Computed values

| crystal | space group | case | theory | calculated band-gap energy [eV] |
|---|---|---|---|---|
| Sr2NbTiO6 | P4/mmm, #123 | sheared by +6.75% between the [110] and [001] axes | PBE | 0.0 |
| WTi3O8 | P2/m | at 5 GPa | PBEsol | 0.0 |